DFT results

Formula, Case, Functional, Remark, "Energy of adsorption, negative when adsorption is favorable [eV]"
TaCl₅ adsorbed on the α-quartz SiO₂ (0001) surface (9.7 geminal silanols nm⁻²), associative (non-dissociative) adsorption at 0.70 nm⁻², RPBE-D3//r2SCAN+rVV10, the same calculation in r2SCAN+rVV10 missed its lab check, -0.76
"Mo(NtBu)2(NMe2)2 adsorbed on hydroxylated monoclinic HfO2(-111), with 2.3 terminal OH and 2.3 bridging OH per nm²", associative (non-dissociative) adsorption at 0.57 nm⁻², r2SCAN+rVV10, not checked against measurements, -2.11